AuAg₃La₂ in Pmm2 | r2SCAN | C44 12.5 GPa | C55 18.6 GPa | C66 19.7 GPa
PtPd₂Y₃ in P2₁/m | r2SCAN | C46 1.2 GPa
AlFeMnTa in F-43m | r2SCAN | C11 197 GPa | C12 127 GPa | C44 115 GPa
RuPtO₄ in P2₁/c | r2SCAN | C46 -57.4 GPa
Sr5Ag2Sn in I4/mcm | r2SCAN | C11 46.3 GPa | C12 18.4 GPa | C13 20.8 GPa | C33 32.0 GPa | C44 16.7 GPa | C66 17.5 GPa
TeSe in I4/m | r2SCAN+rVV10 | C11 37.8 GPa | C12 -8.4 GPa | C13 22.5 GPa | C33 130 GPa | C44 0.3 GPa | C66 8.0 GPa
Pd₃Bi₂O₈ in C2/m | r2SCAN | C11 165 GPa | C12 93.1 GPa | C13 117 GPa | C22 213 GPa | C23 102 GPa | C33 229 GPa
CoCa₂SrF₈ in P2/m | r2SCAN+U | C11 119 GPa | C12 71.8 GPa | C13 54.8 GPa | C22 148 GPa | C23 55.0 GPa | C33 176 GPa